Relaxed structures from a DFT study of interstitial H at the Ga core of the Lomer edge dislocation in GaAs (F-43m)

They can include metastable forms and reference structures, such as a clean host or a free molecule. Learned potentials proposed many of the starting structures, and made any amorphous part.

The defect in the dipole's cell (As280Ga280H, charge -1), relaxed in r2SCAN:
561
Lattice="19.9079 -20.1493 -2.0116 19.9108 20.1493 1.9971 0 0 16.0337" pbc="T T T"
Ga 19.941 -17.999 -0.009
As 22.038 -16.56 -0.01
As 18.081 -16.489 -0.006
Ga 24.437 -12.287 -0.011
Ga 20.452 -12.24 -0.007
Ga 16.549 -12.143 -0.007
Ga 12.632 -11.983 -0.005
As 26.513 -10.896 -0.012
As 18.535 -10.752 -0.008
As 22.464 -10.807 -0.008
As 10.615 -10.675 -0.004
As 14.639 -10.679 -0.006
Ga 8.617 -6.692 -0.003
Ga 12.613 -6.692 -0.005
Ga 16.515 -6.566 -0.006
Ga 20.388 -6.477 -0.008
Ga 24.401 -6.468 -0.01
Ga 28.489 -6.395 -0.011
Ga 32.562 -6.396 -0.012
As 10.615 -5.394 -0.004
As 6.721 -5.228 -0.003
As 14.51 -5.229 -0.005
As 18.37 -5.039 -0.007
As 22.334 -5.028 -0.009
As 26.375 -4.98 -0.008
As 34.676 -4.979 -0.015
As 30.526 -4.878 -0.011
Ga 9.049 -1.353 -0.003
Ga 12.182 -1.354 -0.004
Ga 5.474 -0.823 -0.003
Ga 15.758 -0.824 -0.006
Ga 1.508 -0.741 -0.001
H 10.616 -0.703 -0.006
Ga 19.724 -0.742 -0.008
Ga 23.75 -0.698 -0.006
Ga 37.302 -0.696 -0.017
Ga 27.8 -0.628 -0.011
Ga 33.248 -0.627 -0.012
As 19.545 -19.399 1.995
Ga 18.304 -15.082 1.998
Ga 22.257 -15.138 1.995
As 20.337 -13.658 1.997
As 24.345 -13.739 1.994
As 16.476 -13.517 1.997
Ga 18.54 -9.359 1.997
Ga 22.471 -9.362 1.996
Ga 26.51 -9.406 1.992
Ga 10.615 -9.337 2.001
Ga 14.634 -9.337 1.999
As 8.602 -8.022 2.004
As 12.627 -8.022 2.003
As 16.583 -7.933 1.999
As 20.481 -7.9 1.997
As 24.478 -7.93 1.995
As 28.509 -7.892 1.993
Ga 10.615 -4.071 1.991
Ga 6.812 -3.874 2.003
Ga 14.419 -3.874 2.001
Ga 18.185 -3.63 1.999
Ga 22.15 -3.596 1.995
Ga 26.242 -3.52 1.997
Ga 34.808 -3.519 1.99
Ga 30.525 -3.374 1.993
As 5.101 -2.215 2.006
As 16.13 -2.216 2.003
As 20.064 -2.145 1.997
As 24.073 -2.119 1.998
As 36.977 -2.117 1.988
As 28.225 -2.013 1.993
As 32.823 -2.013 1.993
Ga 8.181 1.923 2.02
Ga 13.053 1.922 2.018
Ga 4.046 2.106 2.007
Ga 17.187 2.105 2.001
Ga 21.201 2.149 1.999
Ga 25.111 2.215 1.994
Ga 35.94 2.215 1.991
Ga 28.79 2.672 1.997
Ga 32.258 2.672 1.99
As 10.617 3.103 2
As 6.238 3.474 2.003
As 14.996 3.473 2
As 19.104 3.588 2.001
As 23.059 3.66 1.996
As 26.768 3.932 1.996
As 34.281 3.931 1.99
As 30.524 4.273 1.993
Ga 8.604 7.716 2.001
Ga 12.631 7.716 2.001
Ga 16.705 7.861 2
Ga 20.689 7.911 1.996
Ga 24.591 8.007 1.996
Ga 28.509 8.167 1.994
As 10.617 9.235 2
As 14.63 9.253 2.001
As 18.677 9.343 1.997
As 22.605 9.399 1.996
As 26.501 9.47 1.995
Ga 24.627 13.584 1.995
Ga 16.742 13.682 1.998
Ga 20.754 13.673 1.997
As 18.808 15.123 1.998
As 22.772 15.111 1.995
As 12.435 -2.55 2.056
As 8.795 -2.549 2.057
Ga 19.944 -17.999 3.999
As 22.041 -16.562 3.998
As 18.083 -16.49 4.002
Ga 24.437 -12.287 3.998
Ga 20.452 -12.239 4.002
Ga 16.549 -12.142 4.002
Ga 12.632 -11.982 4.004
As 26.513 -10.896 3.996
As 18.535 -10.751 4.001
As 22.464 -10.806 4.001
As 10.615 -10.675 4.006
As 14.639 -10.679 4.005
Ga 8.626 -6.679 4.006
Ga 12.605 -6.678 4.005
Ga 16.511 -6.564 4.003
Ga 20.387 -6.476 4.001
Ga 24.4 -6.468 3.999
Ga 28.489 -6.395 3.998
Ga 32.562 -6.395 3.997
As 10.615 -5.37 4.012
As 6.72 -5.226 4.011
As 14.51 -5.226 4.008
As 18.368 -5.039 4.004
As 22.334 -5.028 4
As 26.374 -4.98 4.001
As 34.676 -4.979 3.993
As 30.526 -4.877 3.997
Ga 9.399 -1.203 4.033
Ga 11.832 -1.203 4.032
Ga 5.533 -0.821 4.011
Ga 15.699 -0.821 4.008
Ga 1.526 -0.738 4.009
Ga 19.707 -0.739 4.001
Ga 23.744 -0.698 4.002
Ga 37.308 -0.696 3.992
Ga 27.798 -0.628 3.997
Ga 33.25 -0.627 3.997
As 7.733 0.535 4.011
As 13.5 0.535 4.009
As 3.668 0.701 4.009
As 17.565 0.701 4.002
As 21.597 0.749 4.003
As 25.615 0.84 3.998
As 35.437 0.84 3.996
As 29.279 1.335 4
As 31.768 1.335 3.994
Ga 10.617 4.635 4.008
Ga 6.404 4.916 4.008
Ga 14.83 4.916 4.005
Ga 18.885 5.01 4.005
Ga 22.836 5.068 4
Ga 26.677 5.302 4
Ga 34.373 5.301 3.995
Ga 30.525 5.57 3.998
As 8.584 6.209 4.005
As 12.65 6.209 4.004
As 16.796 6.409 4.005
As 20.804 6.492 4.001
As 24.663 6.634 4.001
As 28.516 6.836 3.998
As 32.535 6.835 3.997
Ga 10.618 10.743 4.005
Ga 14.633 10.743 4.005
Ga 18.67 10.788 4.001
Ga 22.601 10.791 4.001
Ga 26.507 10.812 4
As 16.663 12.221 4.003
As 24.558 12.217 4
As 12.634 12.256 4.004
As 20.66 12.25 4.001
Ga 22.958 16.52 4.002
Ga 18.992 16.554 4.003
As 21.078 18.005 4.003
As 19.547 -19.399 6.003
Ga 18.304 -15.082 6.006
Ga 22.258 -15.14 6.002
As 20.338 -13.659 6.006
As 24.346 -13.74 6.001
As 16.476 -13.517 6.006
Ga 18.538 -9.358 6.005
Ga 22.471 -9.361 6.005
Ga 26.509 -9.406 6.001
Ga 10.615 -9.332 6.009
Ga 14.631 -9.333 6.008
As 8.604 -8.016 6.011
As 12.626 -8.016 6.01
As 16.582 -7.931 6.008
As 20.48 -7.9 6.006
As 24.478 -7.929 6.003
As 28.509 -7.892 6.001
Ga 10.616 -4.026 6.011
Ga 6.835 -3.856 6.011
Ga 14.397 -3.856 6.009
Ga 18.178 -3.624 6.007
Ga 22.147 -3.595 6.004
Ga 26.241 -3.52 6.005
Ga 34.809 -3.518 5.998
Ga 30.525 -3.373 6.001
As 8.79 -2.511 6.011
As 12.441 -2.512 6.011
As 5.109 -2.213 6.013
As 16.123 -2.213 6.01
As 20.06 -2.144 6.005
As 24.071 -2.119 6.007
As 36.979 -2.117 5.996
As 28.225 -2.013 6.002
As 32.824 -2.013 6.001
Ga 8.183 1.92 6.016
Ga 13.051 1.919 6.014
Ga 4.051 2.105 6.013
Ga 17.183 2.104 6.006
Ga 21.198 2.149 6.007
Ga 25.109 2.216 6.003
Ga 35.941 2.215 6
Ga 28.79 2.672 6.005
Ga 32.258 2.672 5.998
As 10.617 3.104 6.009
As 6.24 3.47 6.011
As 14.994 3.47 6.007
As 19.101 3.586 6.008
As 23.057 3.659 6.004
As 26.767 3.932 6.004
As 34.281 3.93 5.999
As 30.524 4.272 6.002
Ga 8.604 7.716 6.009
Ga 12.631 7.716 6.009
Ga 16.706 7.862 6.009
Ga 20.689 7.911 6.005
Ga 24.592 8.008 6.005
Ga 28.509 8.168 6.003
As 10.617 9.235 6.009
As 14.63 9.253 6.009
As 18.677 9.343 6.005
As 22.606 9.399 6.006
As 26.501 9.471 6.005
Ga 24.631 13.586 6.005
Ga 16.742 13.683 6.007
Ga 20.755 13.674 6.006
As 18.808 15.123 6.007
As 22.774 15.111 6.006
Ga 19.944 -17.999 8.007
As 22.041 -16.562 8.006
As 18.083 -16.49 8.01
Ga 24.437 -12.287 8.005
Ga 20.451 -12.239 8.009
Ga 16.548 -12.141 8.009
Ga 12.631 -11.981 8.012
As 26.513 -10.896 8.005
As 18.535 -10.751 8.009
As 22.464 -10.807 8.009
As 10.615 -10.672 8.013
As 14.639 -10.678 8.011
Ga 8.63 -6.672 8.014
Ga 12.601 -6.672 8.012
Ga 16.507 -6.56 8.011
Ga 20.385 -6.475 8.009
Ga 24.399 -6.467 8.007
Ga 28.489 -6.395 8.006
Ga 32.562 -6.395 8.005
As 10.615 -5.361 8.013
As 6.724 -5.22 8.014
As 14.507 -5.221 8.011
As 18.366 -5.038 8.011
As 22.333 -5.027 8.008
As 26.374 -4.98 8.009
As 34.676 -4.979 8.002
As 30.526 -4.877 8.005
Ga 9.399 -1.229 8.013
Ga 11.834 -1.229 8.013
Ga 5.542 -0.816 8.015
Ga 15.69 -0.816 8.012
Ga 1.529 -0.737 8.016
Ga 19.704 -0.738 8.009
Ga 23.743 -0.698 8.01
Ga 37.309 -0.696 8
Ga 27.797 -0.628 8.006
Ga 33.25 -0.626 8.005
As 7.745 0.53 8.013
As 13.487 0.53 8.012
As 3.671 0.7 8.016
As 17.561 0.7 8.009
As 21.595 0.748 8.011
As 25.614 0.84 8.007
As 35.437 0.84 8.004
As 29.279 1.335 8.009
As 31.768 1.335 8.002
Ga 10.617 4.635 8.013
Ga 6.404 4.914 8.014
Ga 14.829 4.914 8.011
Ga 18.884 5.009 8.012
Ga 22.836 5.068 8.008
Ga 26.677 5.302 8.009
Ga 34.373 5.301 8.003
Ga 30.525 5.57 8.006
As 8.584 6.209 8.013
As 12.65 6.209 8.012
As 16.796 6.408 8.012
As 20.803 6.491 8.009
As 24.663 6.633 8.009
As 28.516 6.836 8.007
As 32.535 6.835 8.005
Ga 10.618 10.743 8.013
Ga 14.633 10.743 8.014
Ga 18.671 10.789 8.01
Ga 22.603 10.793 8.009
Ga 26.51 10.816 8.008
As 16.664 12.221 8.011
As 24.559 12.219 8.009
As 12.634 12.256 8.013
As 20.661 12.25 8.01
Ga 22.965 16.526 8.009
Ga 18.995 16.556 8.011
As 21.082 18.006 8.01
As 19.544 -19.399 10.011
Ga 18.304 -15.082 10.014
Ga 22.257 -15.138 10.009
As 20.337 -13.658 10.013
As 24.346 -13.74 10.009
As 16.476 -13.517 10.013
Ga 18.539 -9.358 10.013
Ga 22.471 -9.362 10.013
Ga 26.51 -9.406 10.009
Ga 10.615 -9.332 10.017
Ga 14.631 -9.333 10.015
As 8.604 -8.016 10.016
As 12.626 -8.016 10.014
As 16.582 -7.931 10.014
As 20.48 -7.9 10.013
As 24.478 -7.93 10.011
As 28.509 -7.892 10.01
Ga 10.616 -4.026 10.015
Ga 6.834 -3.857 10.016
Ga 14.398 -3.858 10.014
Ga 18.178 -3.624 10.014
Ga 22.148 -3.595 10.011
Ga 26.241 -3.52 10.013
Ga 34.809 -3.518 10.006
Ga 30.525 -3.373 10.009
As 8.79 -2.512 10.014
As 12.442 -2.513 10.014
As 5.109 -2.213 10.016
As 16.123 -2.214 10.013
As 20.061 -2.144 10.012
As 24.072 -2.119 10.015
As 36.979 -2.117 10.004
As 28.225 -2.013 10.01
As 32.824 -2.013 10.009
Ga 8.183 1.919 10.011
Ga 13.05 1.918 10.01
Ga 4.051 2.104 10.018
Ga 17.183 2.104 10.012
Ga 21.198 2.149 10.015
Ga 25.109 2.215 10.011
Ga 35.941 2.215 10.008
Ga 28.79 2.672 10.013
Ga 32.258 2.672 10.006
As 10.617 3.104 10.016
As 6.24 3.47 10.018
As 14.993 3.469 10.014
As 19.101 3.586 10.016
As 23.057 3.659 10.012
As 26.767 3.932 10.013
As 34.282 3.93 10.007
As 30.524 4.272 10.01
Ga 8.604 7.715 10.016
Ga 12.631 7.716 10.016
Ga 16.706 7.861 10.016
Ga 20.689 7.911 10.012
Ga 24.592 8.009 10.013
Ga 28.51 8.169 10.011
As 10.617 9.235 10.017
As 14.63 9.253 10.018
As 18.677 9.343 10.013
As 22.606 9.4 10.013
As 26.502 9.472 10.012
Ga 24.635 13.59 10.012
Ga 16.743 13.683 10.015
Ga 20.757 13.675 10.014
As 18.81 15.123 10.015
As 22.776 15.113 10.012
Ga 19.941 -17.999 12.015
As 22.038 -16.56 12.013
As 18.081 -16.49 12.018
Ga 24.437 -12.288 12.014
Ga 20.452 -12.239 12.018
Ga 16.549 -12.142 12.017
Ga 12.631 -11.982 12.02
As 26.513 -10.896 12.013
As 18.535 -10.752 12.017
As 22.464 -10.807 12.017
As 10.615 -10.674 12.02
As 14.639 -10.679 12.018
Ga 8.625 -6.679 12.021
Ga 12.606 -6.678 12.019
Ga 16.512 -6.565 12.018
Ga 20.387 -6.476 12.017
Ga 24.4 -6.468 12.015
Ga 28.489 -6.395 12.014
Ga 32.562 -6.396 12.013
As 10.615 -5.371 12.014
As 6.72 -5.225 12.017
As 14.512 -5.226 12.015
As 18.369 -5.04 12.016
As 22.334 -5.028 12.015
As 26.374 -4.981 12.017
As 34.676 -4.979 12.01
As 30.526 -4.878 12.014
Ga 9.4 -1.204 11.992
Ga 11.832 -1.204 11.992
Ga 5.532 -0.822 12.017
Ga 15.7 -0.822 12.014
Ga 1.525 -0.738 12.024
Ga 19.707 -0.739 12.016
Ga 23.745 -0.698 12.019
Ga 37.308 -0.696 12.008
Ga 27.798 -0.628 12.014
Ga 33.25 -0.627 12.014
As 7.732 0.534 12.016
As 13.5 0.533 12.014
As 3.667 0.701 12.023
As 17.565 0.701 12.016
As 21.597 0.749 12.019
As 25.615 0.84 12.015
As 35.436 0.84 12.012
As 29.279 1.335 12.017
As 31.768 1.335 12.011
Ga 10.617 4.635 12.017
Ga 6.405 4.915 12.02
Ga 14.829 4.915 12.016
Ga 18.885 5.01 12.019
Ga 22.836 5.068 12.016
Ga 26.678 5.303 12.016
Ga 34.372 5.301 12.011
Ga 30.525 5.57 12.014
As 8.584 6.209 12.021
As 12.65 6.209 12.021
As 16.796 6.408 12.02
As 20.804 6.492 12.016
As 24.663 6.634 12.017
As 28.516 6.836 12.014
As 32.535 6.835 12.013
Ga 10.618 10.743 12.021
Ga 14.633 10.743 12.022
Ga 18.67 10.788 12.018
Ga 22.602 10.792 12.017
Ga 26.51 10.816 12.015
As 16.664 12.221 12.019
As 24.559 12.219 12.015
As 12.634 12.256 12.021
As 20.661 12.25 12.017
Ga 22.964 16.526 12.016
Ga 18.995 16.556 12.019
As 21.082 18.006 12.017
As 19.534 -19.397 14.02
Ga 18.304 -15.082 14.023
Ga 22.257 -15.139 14.019
As 20.338 -13.658 14.022
As 24.346 -13.741 14.018
As 16.476 -13.517 14.022
Ga 18.54 -9.359 14.021
Ga 22.472 -9.362 14.021
Ga 26.51 -9.406 14.017
Ga 10.615 -9.336 14.025
Ga 14.634 -9.337 14.023
As 8.602 -8.022 14.023
As 12.628 -8.022 14.021
As 16.583 -7.933 14.022
As 20.481 -7.9 14.021
As 24.478 -7.93 14.02
As 28.509 -7.892 14.018
Ga 10.615 -4.071 14.034
Ga 6.813 -3.874 14.024
Ga 14.418 -3.875 14.022
Ga 18.185 -3.629 14.02
Ga 22.15 -3.596 14.019
Ga 26.242 -3.52 14.021
Ga 34.808 -3.519 14.014
Ga 30.525 -3.374 14.018
As 12.435 -2.551 13.97
As 8.796 -2.549 13.97
As 5.102 -2.215 14.022
As 16.13 -2.216 14.019
As 20.064 -2.145 14.019
As 24.073 -2.119 14.023
As 36.977 -2.117 14.012
As 28.225 -2.013 14.018
As 32.823 -2.013 14.018
Ga 8.181 1.922 14.006
Ga 13.053 1.922 14.005
Ga 4.046 2.105 14.025
Ga 17.188 2.105 14.018
Ga 21.201 2.148 14.023
Ga 25.111 2.215 14.019
Ga 35.94 2.215 14.017
Ga 28.79 2.672 14.021
Ga 32.258 2.672 14.015
As 10.617 3.103 14.025
As 6.238 3.473 14.026
As 14.996 3.472 14.022
As 19.104 3.588 14.023
As 23.059 3.66 14.02
As 26.768 3.932 14.021
As 34.281 3.931 14.015
As 30.524 4.272 14.018
Ga 8.604 7.716 14.025
Ga 12.631 7.716 14.024
Ga 16.705 7.861 14.024
Ga 20.689 7.911 14.021
Ga 24.591 8.008 14.021
Ga 28.509 8.168 14.019
As 10.617 9.235 14.025
As 14.63 9.253 14.026
As 18.677 9.343 14.021
As 22.605 9.399 14.021
As 26.501 9.471 14.018
Ga 24.63 13.586 14.019
Ga 16.742 13.682 14.023
Ga 20.755 13.674 14.021
As 18.808 15.123 14.022
As 22.773 15.111 14.018
As 7.655 0.578 16.03
As 13.578 0.577 16.028
As 3.635 0.712 16.033
As 17.598 0.712 16.026
As 21.608 0.751 16.028
As 25.619 0.841 16.024
As 35.433 0.84 16.021
As 29.28 1.336 16.026
As 31.767 1.335 16.019
Ga 10.617 4.636 16.029
Ga 6.406 4.916 16.031
Ga 14.828 4.916 16.028
Ga 18.885 5.009 16.028
Ga 22.836 5.068 16.025
Ga 26.677 5.302 16.025
Ga 34.373 5.301 16.02
Ga 30.525 5.57 16.022
As 8.585 6.209 16.03
As 12.649 6.209 16.029
As 16.796 6.408 16.029
As 20.803 6.492 16.025
As 24.663 6.634 16.025
As 28.516 6.836 16.023
As 32.535 6.835 16.021
Ga 10.618 10.743 16.029
Ga 14.633 10.743 16.03
Ga 18.67 10.788 16.026
Ga 22.601 10.791 16.026
Ga 26.507 10.812 16.023
As 16.663 12.221 16.027
As 20.66 12.25 16.026
As 24.558 12.217 16.024
As 12.633 12.256 16.029
Ga 22.958 16.521 16.023
Ga 18.992 16.554 16.027
As 21.078 18.005 16.025
